Simulation summary

Compound & Space group & Case & Theory & Remark & Result \\
\hline
HgZn2SeTe2 & Pm & substitutional Cd on the Zn site (site 4 of 4), 6.25% Cd & HSE & - & calculated widest gap in the density of states around EF 0.933 eV; calculated HOMO-LUMO energy gap ΔEHL 0.933 eV \\
MgMnAu2 intermetallic & P4/mmm & (1 1 0) surface, 11.3 Å film & mBEEF & - & net spin moment 1.1 μB per atom \\
Ni7PtSi4 (nickel platinum silicide) & I-42m & - & HSEsol & - & calculated energy gap 0.0 eV \\
MgLaAgIn intermetallic & F-43m & (1 1 0) surface, 7.7 Å film & HSE03+SOC & - & N(E) within ~0.2 eV of EF 0.434 states/eV per atom \\
gamma2-Cr5Al8 & - & substitutional Si on the Al site (next to 9 Al and 3 Cr), 1 in 16 & r²SCAN & doubtful: the cells may be in different spin or electronic states, so their differences needn't come from the stated change & lattice constant a 12.82 Å; lattice constant c 7.875 Å; volume change per atom -3.108 % \\
BaMnN3 (barium manganese nitride) & - & (100) thin film, about 8 Å thick (on the ordered crystal's own axes), with Re for the outermost Mn & HSE & - & work function 4.1 eV \\
Ca2AgZn4Ge3 & P-4m2 & neutral Zn-on-Ca antisite, 30-atom cell & GGA-PBEsol & - & N(E) within ~0.4 eV of EF 0.257 states/eV per atom \\
LaPdSb2 & P4/nmm & (100) surface, 6.7 Å film & HSEsol & - & calculated energy gap 0.0 eV \\